{"formula": "Ir2Ag(0001) slab", "sg": "P-3m1, trigonal", "xc": "r²SCAN", "surface energy [J/m²]": 1.55}
{"formula": "K4ZnBi2(010) slab", "sg": "C222_1, orthorhombic", "xc": "r2SCAN+rVV10", "surface energy [J/m²]": 0.28}
{"formula": "AgZn2InTe4", "sg": "I-42m, tetragonal", "xc": "r²SCAN", "electronic permittivity by r2SCAN": 8.71}
{"formula": "BaLaMgRuO6(02-21) slab", "sg": "R3, rhombohedral", "xc": "r²SCAN", "surface energy [J/m²]": 1.34}
{"formula": "W5N6(11-23) slab", "sg": "P6_3/mcm, hexagonal", "xc": "r²SCAN", "work function [eV]": 4.15}
{"formula": "cubic double perovskite Ba2ScTaO6", "xc": "r²SCAN", "electronic permittivity by r2SCAN": 4.55}
{"formula": "Heusler Rh2MnGe", "sg": "Fm-3m", "xc": "r²SCAN", "formation energy [eV per atom]": -0.59}
{"formula": "KNaGeO3", "sg": "Pna21", "xc": "Boltzmann equation in r2SCAN", "share of the lattice thermal conductivity that is tunnelling between modes at 300 K by the Boltzmann equation in r2SCAN [%]": 27.00, "ratio of the best direction's lattice thermal conductivity to the worst's at 300 K by the Boltzmann equation in r2SCAN": 1.20, "lattice thermal conductivity in its worst direction at 300 K by the Boltzmann equation in r2SCAN [W/(m K)]": 1.38, "mean width of the phonons, as a share of their frequency, at 300 K by the Boltzmann equation in r2SCAN [%]": 4.20, "mean lattice thermal conductivity in r2SCAN at 300 K [W/(m K)]": 1.5}
{"formula": "ScGaS3", "sg": "Cmc2_1, orthorhombic", "xc": "strained cells' stresses (r2SCAN+rVV10)", "longitudinal modulus, as AMSET was given it [GPa]": 69}
{"formula": "Sr4SbI5", "sg": "C2/m, monoclinic", "xc": "r2SCAN+rVV10", "density [g/cm³]": 4.24, "energy above competing phases [meV/atom]": 8, "cohesive energy [eV/atom]": 3.59}
{"formula": "Gd2PdAs2", "sg": "P6_3/mmc, hexagonal", "xc": "r²SCAN", "density [g/cm³]": 8.37, "energy above competing phases [meV/atom]": 9, "cohesive energy [eV/atom]": 5.03, "states at Fermi level [per eV per atom]": 0.23}
{"formula": "La6FeTl2", "sg": "P-62m, hexagonal", "xc": "r2SCAN+rVV10", "density [g/cm³]": 7.69, "energy above competing phases [meV/atom]": 49, "cohesive energy [eV/atom]": 4.14, "states at Fermi level [per eV per atom]": 0.60}
{"formula": "AgCuAl2Te4", "sg": "I-4, tetragonal", "xc": "HSE", "calculated band gap [eV]": 2.07}
{"formula": "alpha-diniobium carbide", "sg": "Pnma, orthorhombic", "xc": "r²SCAN", "calculated band gap [eV]": 0.00, "lab value": "NbC0.5 (alloy, orthorhombic): band gap = 0 eV (a metal, no gap)"}
{"formula": "BaZn2O3", "sg": "Immm, orthorhombic", "xc": "r2SCAN+rVV10", "density [g/cm³]": 6.67, "energy above competing phases [meV/atom]": 8, "cohesive energy [eV/atom]": 4.45}
{"formula": "MgHf3N4", "sg": "R-3m, rhombohedral", "xc": "r2SCAN, Reuss's bound at 300 K", "Reuss bulk modulus at 300 K by r2SCAN [GPa]": 222.6}
{"formula": "VAl", "sg": "Cmmm", "xc": "r²SCAN", "shear modulus [GPa]": 82, "Young's modulus [GPa]": 198}
{"formula": "CaPd4Si3", "sg": "P4/mmm, tetragonal", "xc": "r²SCAN", "density [g/cm³]": 6.92, "energy above competing phases [meV/atom]": 23, "cohesive energy [eV/atom]": 4.80, "states at Fermi level [per eV per atom]": 0.52}
{"formula": "Nd3As2Se(105) slab", "sg": "Immm, orthorhombic", "xc": "r²SCAN", "surface energy [J/m²]": 0.82}
{"formula": "Ba2V3O9", "sg": "P2_1, monoclinic", "xc": "r2SCAN+U, with HSE06's ε∞", "static dielectric constant": 13.2}
{"formula": "Cs2P2S6", "sg": "Immm, orthorhombic", "xc": "r²SCAN", "formation energy [eV per atom]": -0.85}
{"formula": "ScAsS(211) slab", "sg": "Pnma, orthorhombic", "xc": "r²SCAN", "surface energy [J/m²]": 0.64}
{"formula": "Ti6O", "sg": "P-31c", "xc": "r²SCAN", "phonon-limited resistivity at 300 K along the best direction in r2SCAN, with any correction for spin-orbit coupling [μΩ cm]": 88.40}
{"formula": "hexagonal vanadium diboride", "xc": "isotropic Eliashberg theory in r2SCAN", "superconducting temperature by isotropic Eliashberg theory [K]": 0.0}